Simulation summary

With r2SCAN, we obtain for RuVBaO6(11-20) (P312, No. 149) (10.2 Å film) (remark: not the ground state) a largest spin moment on one atom of 1.234 μB.
With r2SCAN, we obtain for S replacing F (SF) (site 1 of 2) in TiIn2F6 (C2/m, No. 12) (1 in 18) a largest spin moment on one atom of 0.211 μB.